In2PbF4 [I4/mmm], two-dimensional crystal, 4 layers by rVV10 => CBM depth below vacuum 3.55 eV
MoCo3SiGe3 [P1] by rMS-RPBEl => theoretical energy band gap 0.00 eV
W4C3Si [P63/mmc] by MACE-MPA-0 (machine-learned potential) => E_f 0.08 eV atom⁻¹
HfTiS2Se2 [Pm], two-dimensional crystal, 1 layer by PET-OMat-S (machine-learned potential) (remark: doubtful: it includes the strain energy of another functional's geometry) => E_f -1.32 eV atom⁻¹
Ca2Ru2O7 [I41/amd], gadolinium dopant on a calcium site, 1 in 8 by DFT (r2SCAN) (remark: doubtful: the cell isn't fully relaxed) => density of electronic states g(E) within roughly 0.4 eV on either side of the Fermi level 0.220 states/eV per atom, spin polarisation in the vicinity of the Fermi level -26.45 %, total magnetic moment per cell 12.21 μ_B, largest on-site spin moment 6.889 μ_B
BaAg2SiSe2Te2 [Fmm2], (110) surface, 14.5 Å film by HISS => theoretical energy band gap 2.18 eV
Rb2NaMnF6 (100) [I4/mmm], 8.8 Å film by hybrid DFT (HSE06) => E_vac − E_VBM 7.14 eV
VPt3S3Se5 [Cm], nitrogen dopant on a sulfur site (site 1 of 3), 11.1% N by rVV10 => unit-cell parameter a 12.64 Å, lattice parameter b 3.639 Å, c lattice constant 12.66 Å, average nearest-neighbor distance at the 3-coordinate dopant site 2.166 Å, relative variation of the volume per atom -1.429 %
CdSnO3 [R3c] by DFT (r2SCAN) => mh* (harmonic average over directions) 2.173 m0, isotropic shear modulus μ (Hill approximation) 79.53 GPa, polycrystalline Young's modulus (Hill) 207.2 GPa, elastic stiffness coefficient c11 320.3 GPa, elastic stiffness coefficient c12 152.4 GPa, elastic stiffness coefficient c13 115.8 GPa
BaCa2Mg2In2 [R-3m], lead dopant on an indium site, 1 in 8 by MS0 => density of electronic states g(E) within roughly 0.4 eV on either side of the Fermi level 0.507 states/eV per atom
Zr3N4 [R-3m], C substituting for N (3-fold site), 1 in 28 by DFT (PBEsol) => ΔE_sub 3.17 eV
Y3Ir7B2 [C2/m], neutral yttrium vacancy (20-fold site), 36-atom cell, from the pure elements by DFT (PBEsol) => formation energy 4.72 eV
ScTi3 [P63/mmc], lutetium dopant on a scandium site, 1 in 6 by DFT (PBEsol) => ΔE_sub 0.26 eV
MoPt2 [Immm], (001) surface, 8.3 Å film by DFT (r2SCAN) => theoretical energy band gap 0.00 eV
MnNi2Al3 (110) [P4/mmm], 5.9 Å film by DFT (PBEsol) => γ_surf 1.97 J/m2
Ba4PtP, (001)-cut slab, about 10 Å thick (on the ordered crystal's own axes), with Pd for the outermost Pt by DFT (r2SCAN) => E_vac − EF 2.32 eV
CaLa2Si2 [P4/mbm], zinc dopant on a silicon site, 1 in 12 by PET-OMat-S (machine-learned potential) => ΔE_sub 1.27 eV
Pt3CuAl8 [C2/m], lead dopant on a platinum site (site 2 of 2), 1 in 9 by DFT (PBEsol) (remark: doubtful) => ΔE_sub 3.32 eV
SrNbIr (100) [P4/nmm], 9.1 Å film by DFT (PBEsol) => γ_surf 1.44 J/m2
Ba2SrMg [P4mm], (110) surface, 12.0 Å film by DFT (r2SCAN) => γ_surf 0.37 J/m2
IrPTe (010) [Pca21], 18.2 Å film by PET-OMAD-S (machine-learned potential) => γ_surf 0.82 J/m2
Sr2NiGe [R3m], (11-20) surface, 10.5 Å film by DFT (LDA) => E_vac − EF 3.02 eV
V4Pt5Au [P4/mmm] by PET-OMat-S (machine-learned potential) => E_f -0.49 eV atom⁻¹
AlB2-type VB2 [P6/mmm], chromium dopant on a vanadium site, 1 in 8 by HSEsol => density of electronic states g(E) within roughly 0.4 eV on either side of the Fermi level 0.263 states/eV per atom
CaNiGa4 [Pmma], gold dopant on a nickel site, 1 in 4 by HISS => density of electronic states g(E) within roughly 0.4 eV on either side of the Fermi level 0.262 states/eV per atom
alpha-K2Bi8Se13, arsenic dopant on a selenium site (site 4 of 7), 1 in 26 by DFT (PBEsol) => theoretical largest gap near EF 0.420 eV, theoretical occupied-unoccupied gap 0.000 eV; vs experimental value: undoped K2Bi8Se13 (β, P21/m): optical gap 0.54 eV (approximate value, optical)
Ta2Ru3IrAl2 [P4mm] by r2SCAN+SOC => density of electronic states g(E) within roughly 0.2 eV on either side of the Fermi level 0.469 states/eV per atom
RbLiBr2 [Immm] by optB88-vdW (remark: doubtful: it includes the strain energy of another functional's geometry) => E_f -1.97 eV atom⁻¹
TaSnSe4 [C2/m] by TASK => density of electronic states g(E) within roughly 0.2 eV on either side of the Fermi level 0.373 states/eV per atom
Sn3GeS2Se6 [P3m1], neutral germanium antisite on the sulfur site (site 1 of 2), 36-atom cell, from the pure elements by HSE06+D3(BJ) (remark: doubtful: it includes the strain energy of another functional's geometry) => formation energy 3.23 eV
Sn4GeS4Se6 [Cm] by r2SCAN+D3(BJ)-ATM => effective mass of electrons 0.43 m0
TiTa2NiAl8 [Fmmm] by SevenNet-0 (machine-learned potential) => E_f -0.37 eV atom⁻¹